When a chlorine substitutional on sulfur (Cl_S) (site 3 of 5) in monoclinic Cd4HgS5 in Cm, no. 8 (substitution level 1/15) is calculated with DFT-LDA (remark: doubtful: it includes the strain energy of another functional's geometry), the ΔE_sub is 0.24 eV.
We ran CHGNet 0.3.0 (machine-learned potential) on the (010) facet of orthorhombic O5RuW in Amm2, no. 38 (t_film = 3.9 Å) and found that its surface energy per unit area is 0.36 J/m2.
When a tantalum substitutional on niobium (Ta_Nb) in CNb2P MAX phase (substitution level 1/16) is calculated with PET-OMat-S (machine-learned potential), the ΔE_sub is -0.04 eV.
We ran GGA-PBE on the (110) facet of tetragonal AlV2Zn in P4/mmm, no. 123 (t_film = 7.3 Å) and found that its workfunction is 3.68 eV.
When zinc-blende OZn is calculated with HSE06@PBE, the calculated largest gap near EF is 2.356 eV and the calculated energy of the lowest unoccupied state relative to the highest occupied state is 2.356 eV. In experiments on it, the band gap is 3.27 eV (zinc blende).
When the (10-10) facet of trigonal InN3Sc2 in P-3m1, no. 164 (t_film = 8.5 Å) is calculated with GGA-PBE, the mean NN distance is 2.095 Å, the separation of the film's two opposite outermost atomic planes is 7.306 Å and the minimum atomic pair distance r_min is 2.000 Å.
We ran GGA-PBEsol on a silicon substitutional on boron (Si_B) in KBBF (BBe2F2KO3) (substitution level 1/4) and found that its M_tot per cell is 1 μB and its highest spin moment of any atom is 0.090 μB.
We ran GGA-PBE on the (100) facet of tetragonal SbSn in P4/mmm, no. 123 (t_film = 9.3 Å) and found that its mean NN distance is 3.036 Å, its separation of the film's two opposite outermost atomic planes is 6.099 Å and its minimum atomic pair distance r_min is 3.023 Å.
We ran r²SCAN on the (11-20) facet of trigonal Cd2SeTe in P3m1, no. 156 (t_film = 8.9 Å) (remark: doubtful: it includes the strain energy of another functional's geometry) and found that its surface energy per unit area is 0.24 J/m2.
When trigonal GeMgN2 in P3m1, no. 156 is calculated with PBEsol+D3, the heat of formation is -0.66 eV/atom.
We ran GGA-PBE on the (11-20) facet of rhombohedral C2MoSi in R3m, no. 160 (t_film = 6.2 Å) and found that its surface energy per unit area is 1.84 J/m2.
We ran r²SCAN on the neutral hydrogen interstitial (H_i) in rock-salt BaTe (32 atoms per supercell) and found that its M_tot per cell is 1 μB and its highest spin moment of any atom is 0.202 μB.